Simulation summary

We ran LAK on a vanadium-on-niobium substitution in TaNbC [P3m1, #156] (11.1% V substitution) and found that its density of states within about 0.4 eV of the Fermi level is 0.280 states/eV per atom.